Crystal & Space group & Case & Theory & Remark & Result \\
\hline
the reaction RhCp(CO)2(g) + 11/12 O3(g) → Rh(s) + 3/4 CpH(g) + 5/4 CO2(g) + 2 CO(g) + 1/4 H2O(g) & - & - & r²SCAN+rVV10//rev-vdW-DF2 & this method missed its lab check, putting depositions too far uphill & ΔE_el for the reaction -5.81 eV; Δ_rG at 200 °C, p_i = 1 bar for every gas -7.42 eV; Δ_rG at 300 °C, p_i = 1 bar for every gas -7.74 eV; Δ_rG at 400 °C, p_i = 1 bar for every gas -8.06 eV \\
gaseous Ge(NMe2) & - & name: (dimethylamido)germanium & binary-encounter-Bethe (BEB) theory on G0W0 levels//ωB97X-D3(BJ) & this method missed its lab check & total electron-impact ionization cross section at the peak 12.8 Å² \\
metal–ferroelectric–metal stack (P4mm PbZr0.5Ti0.5O3 (001) film, NiAl (001) electrodes with Ni termination, short-circuited) & - & 16 cation planes thick, ending in (Zr,Ti)O2 below and PbO above, ordered alloy, CsCl-type NiAl strained to fit the film, abrupt single-domain model, polarized toward the top interface, planes counted from the interface that the polarization points away from & r²SCAN+rVV10 & not checked against measurements & DOS at the Fermi level in cation layer 13 0.00076 per eV per cation; DOS at the Fermi level in cation layer 14 0.0076 per eV per cation; DOS at the Fermi level in cation layer 15 0.018 per eV per cation; DOS at the Fermi level in cation layer 16 0.12 per eV per cation \\
bixbyite In2O3 & Ia-3 & germanium–magnesium defect pair (Ge_In–Mg_In), charge +1, spin 1/2, on the In site with 6 O at a mean 2.18 Å and the In site with 6 O at a mean 2.19 Å, about C1 symmetry, nucleus: In with 6 O at 2.14 to 2.27 Å, 4.59 Å from the atom with the most spin & PBEsol on HSE06 geometries & a lower, rearranged state exists & NQCC of ¹¹⁵In 102 MHz; Voronoi spin population of the atom 0.004 electrons \\